Computed values

When HfTaC in Pnma is calculated with r2SCAN, the formation energy is -0.68 eV per atom.
We ran r2SCAN+rVV10 on Nb3C2 in C2/m and found that its formation energy is -0.65 eV per atom.
We ran r2SCAN on LiCo2S4 in Fd-3m and found that its formation energy is -0.64 eV per atom.
When Bi2Ge2Se5 in P-3m1 is calculated with HSEsol, the formation energy is -0.29 eV per atom.
When MoO6Sr2Zn in I4/m is calculated with r2SCAN+rVV10, the formation energy is -2.65 eV per atom.
When SbSmTe in P4/nmm is calculated with r2SCAN, the formation energy is -1.36 eV per atom.
When Li2MnO8Ti3 in P31c is calculated with r2SCAN+U, the formation energy is -2.93 eV per atom.
We ran r2SCAN on Bi2O2S3Sr2 in C2/m and found that its formation energy is -1.72 eV per atom.
When Ca14CuCdO16 in Pmmm is calculated with r2SCAN+U, the formation energy is -2.99 eV per atom.
When lukkulaisvaaraite (Ag2Pd14Te9) is calculated with r2SCAN, the formation energy is -0.33 eV per atom.
We ran r2SCAN+rVV10 on SbSn5Te4 in I4/mmm and found that its formation energy is -0.21 eV per atom.
When TiRhAs in Pnma is calculated with r2SCAN, the formation energy is -0.96 eV per atom.
When wurtzite SZn in P6_3mc is calculated with HSEsol, the formation energy is -0.97 eV per atom. Experiment gives SZn (zinc blende, F-43m) a formation enthalpy of -49.2 kcal/mol (298 K).
We ran PBEsol on BNi6Si2 in P-62m and found that its formation energy is -0.55 eV per atom.
We ran r2SCAN+rVV10 on Li2CdSnS4 in Pmn21 and found that its formation energy is -1.01 eV per atom.
We ran r2SCAN on Bi6IrO12 in R-3 and found that its formation energy is -1.18 eV per atom.
We ran PBEsol on AsNiTa2 in P2_1/m and found that its formation energy is -0.46 eV per atom.
We ran r2SCAN+rVV10 on GaIn3Sb4 in I-42m and found that its formation energy is -0.20 eV per atom.
We ran r2SCANh on HfO4Sn in Cmmm and found that its formation energy is -2.82 eV per atom.
We ran r2SCANh on MgTe4Zn3 in I-42m and found that its formation energy is -0.73 eV per atom.
When Au2Ga2In in P6_3/mmc is calculated with r2SCAN, the formation energy is -0.27 eV per atom.
When Ir3La in R-3m is calculated with optB86b-vdW, the formation energy is -0.53 eV per atom.
When Al14Ca11O32 in C2 is calculated with HSE06, the formation energy is -3.15 eV per atom.
When AsCuGeZr in P4/nmm is calculated with r2SCAN, the formation energy is -0.67 eV per atom.